Calculations on Cu₃NbSe₃S (space group R3m) with PBEsol yield an electron effective mass of 1.08 mₑ.

With PBE, we obtain for ScIn₃O₆ (space group R3) (+1.6% biaxial strain in the (0001) plane, other dimensions held) an energy relative to the unstrained structure of 7.698 meV atom⁻¹ and a half-trace of the in-plane stress tensor (compression negative) of 6.026 GPa.

Calculations on Al2InN3 (space group P-3m1) with LDA (remark: doubtful) yield a reciprocal of the direction-averaged inverse hole effective mass of 0.757 mₑ.

Calculations on Co₂PtNi (space group Cmmm) with SCAN yield a density of states within about 0.2 eV of the Fermi energy of 0.708 states/eV per atom, an average electron speed at the Fermi level of 4.178 10⁵ m/s, a DOS spin polarization near E_F of -58.11 % and a highest spin magnetic moment among all atomic sites of 2.007 μ_B.

Calculations on GeSi3O8 (space group P3) (+2.4% biaxial strain in the (0001) plane) with PET-OMAD-S (machine-learned potential) yield an energy relative to the unstrained structure of 3.473 meV atom⁻¹ and a half-trace of the in-plane stress tensor (compression negative) of 1.354 GPa.

With PBEsol, we obtain for RuCo3NiSi10 (space group Cm) (-1% uniaxial strain along [010]) a computed E_g of 0.00 eV.

With PBE0@PBE, we obtain for a free-standing 2D crystal of AlN a computed E_g of 4.81 eV.

Calculations on Ga₃ScO₆ (space group R3̄) (R-3 order with 50% unlike pairs) with r2SCAN yield an E_f of -2.48 eV/atom.